We ran r²SCAN+rVV10 on a shorted capacitor of polar (Pca21) ZrO2 (001) between Ti-ended TiN(111) electrodes (8 cation planes thick, rock-salt TiN strained to fit the film, abrupt single-domain model, polarization counted from cubic fluorite, with 1/2 O removed for each outermost cation at its top interface, polarized away from the top interface, at the interface that the polarization points away from) (remark: not checked against measurements) and found that its areal density of contacts from the film's O to the electrode's Ti is 11.3 per nm², its shortest length of contacts from the film's O to the electrode's Ti is 2.05 Å, its mean length of contacts from the film's O to the electrode's Ti is 2.12 Å, its areal density of contacts from the film's Zr to the electrode's Ti is 23.8 per nm², its shortest length of contacts from the film's Zr to the electrode's Ti is 2.95 Å and its mean length of contacts from the film's Zr to the electrode's Ti is 3.38 Å.

We ran r²SCAN+rVV10 on an orthorhombic (Pca2_1) Hf0.5Zr0.5O2(001) ferroelectric capacitor with Ti-terminated TiN(111) electrodes at zero bias (8 cation planes thick, ordered alloy, rock-salt TiN strained to fit the film, abrupt single-domain model, polarization counted from cubic fluorite, with Nb in place of the metal of the electrode's first plane at its top interface, polarized away from the top interface, at the interface that the polarization points toward) (remark: not checked against measurements; the film became distorted at an interface; the film reconstructed here) and found that its areal density of contacts from the film's O to the electrode's Ti is 22.7 per nm², its shortest length of contacts from the film's O to the electrode's Ti is 2.08 Å, its mean length of contacts from the film's O to the electrode's Ti is 2.18 Å, its areal density of contacts from the film's Hf to the electrode's Ti is 11.4 per nm², its shortest length of contacts from the film's Hf to the electrode's Ti is 2.87 Å and its mean length of contacts from the film's Hf to the electrode's Ti is 3.19 Å.